[r2SCAN on HSE06 geometries] wurtzite aluminium nitride (P63mc), carbon–gallium defect pair (CN–GaAl), charge 0, spin 1/2, about C1 symmetry, nucleus: Al with 3 N at 1.88 to 1.91 Å and 1 C at 1.94 Å, 1.94 Å from the atom with the most spin: e²qQ/h of ²⁷Al = 4.28 MHz, net unpaired spin inside the atomic Voronoi polyhedron = 0.008 electrons
[PBEsol on HSE06 geometries] sapphire (aluminum(III) oxide), molybdenum substituting for aluminum (MoAl), charge +2, spin 1/2, about C1 symmetry, nucleus: Al with 6 O at 1.85 to 1.98 Å, 3.57 Å from the atom with the most spin: e²qQ/h of ²⁷Al = -1.59 MHz, net unpaired spin inside the atomic Voronoi polyhedron = 0.004 electrons